crystal; symmetry; system; method; remark; LTC at 300 K with a 20 nm boundary MFP [W/(m K)]; LTC at 300 K with a 100 nm boundary MFP [W/(m K)]; LTC at 300 K with a 1000 nm boundary MFP [W/(m K)]
3C-SiC; No. 216; chlorine-on-carbon substitution (Cl_C), q = +1, n_def = 1 × 10²⁰ cm⁻³, no scattering by free carriers; r2SCAN + T-matrix and Boltzmann transport; "this method missed its lab check on dopants that give free carriers; the defect's scattering is probably a little low; may not be converged in the phonon mesh"; 28.9; 61.0; 103